{"formula": "InAg8", "sg": "I4/mmm", "xc": "r2SCAN+D3(BJ)-ATM", "DOS within ~0.2 eV of EF [states/eV per atom]": 0.258}
{"formula": "Hf2ZrS4Se2", "sg": "Cm", "case": "sheet, 2 layers", "xc": "r2SCAN+rVV10", "remark": "doubtful", "electron affinity [eV]": 5.12}
{"formula": "Sn4Si4C5Ge3", "sg": "P1", "case": "neutral silicon vacancy (site 1 of 4), vs. pure elements, 32 atoms/cell", "xc": "PBEsol", "ΔEf [eV]": -0.60}
{"formula": "MgZnHf4O10", "sg": "Amm2", "xc": "r2SCAN", "mean Zn–neighbor distance (6 nearest neighbors) [Å]": 2.183}
{"formula": "Mo6Nb2C3N5", "sg": "P3m1", "case": "molybdenum-site tungsten (site 2 of 6), with 16.7% tungsten", "xc": "vdW-DF3-opt1", "DOS within ~0.4 eV of EF [states/eV per atom]": 0.329}
{"formula": "ZnTa8", "sg": "I4/mmm", "xc": "PET-OMat-S (machine-learned potential)", "isotropic shear modulus μ (Hill approximation) [GPa]": 47.53, "VRH-averaged elastic modulus E [GPa]": 130.8, "elastic modulus C11 [GPa]": 216.5, "elastic modulus C12 [GPa]": 163.1, "elastic modulus C13 [GPa]": 148.4, "elastic modulus C33 [GPa]": 224.6}
{"formula": "Al2Mg2S2Se3", "sg": "P-3m1", "case": "2D form, 2-layer", "xc": "HSE06+D3", "energy of cleavage [J/m^2]": 0.20}
{"formula": "Ga2Ni6N", "sg": "Fm-3m", "xc": "LDA", "DOS within ~0.4 eV of EF [states/eV per atom]": 0.648}
{"formula": "GaNiRuMn", "sg": "F-43m", "xc": "MACE-MPA-0 (machine-learned potential)", "longitudinal sound speed in the polycrystalline material [km/s]": 5.449, "vt (polycrystal) [km/s]": 2.698, "θD^el [K]": 381.5}
{"formula": "InNi5P", "sg": "P4/mmm", "case": "neutral indium vacancy, calculated in a cell of 28 atoms", "xc": "PBEsol+DMFT", "max. long-lived d moment (PM state) [Bohr magnetons]": 0.194, "largest unscreened (instantaneous) d-shell local moment [Bohr magnetons]": 1.002}
{"formula": "Sn3V2Se10", "sg": "C2/m", "case": "2D form, 2-layer", "xc": "r2SCAN", "theoretical bandgap energy [eV]": 0.00}
{"formula": "gamma-K2CO3", "case": "neutral oxygen vacancy (site 3 of 3), vs. pure elements, 24 atoms/cell", "xc": "MACE-MPA-0 (machine-learned potential)", "remark": "doubtful: it relaxed to a cell whose proportions differ from the given one's by over 8%", "ΔEf [eV]": 5.26}
{"formula": "Rh5ScMg4 (110)", "sg": "P4/mmm", "case": "4.4-Å-thick slab", "xc": "LDA", "work function Φ [eV]": 3.61}
{"formula": "Ag2CuSbSe4", "sg": "I-42m", "case": "(100) surface, 11.5 Å film", "xc": "HSE06", "remark": "doubtful: it includes the strain energy of another functional's geometry", "surface energy γ [J/m^2]": 0.50}
{"formula": "Ga2Zn2Au7", "sg": "Imm2", "xc": "HSE06", "remark": "doubtful: it includes the strain energy of another functional's geometry", "formation energy [eV/atom]": -0.14}
{"formula": "CuNi3", "sg": "C2/m", "xc": "HISS", "net magnetic moment μ [μ_B/atom]": 0.65}